{"formula": "TiSi2 (titanium disilicide)", "sg": "Fddd", "case": "boron dopant on a silicon site (B_Si), cell axes in order of increasing length a, b, c", "xc": "DFT-PBEsol", "remark": "not checked against measurements", "relative formation energy of B (most stable site = 0) under extreme Ti-rich conditions, at which a native defect forms at no energy cost [eV]": 0.24, "relative formation energy of B (most stable site = 0) under extreme Si-rich conditions, at which a native defect forms at no energy cost [eV]": 2.01, "formation energy above that of the most favorable B site, for chemical potentials at the middle of their allowed range [eV]": 1.13}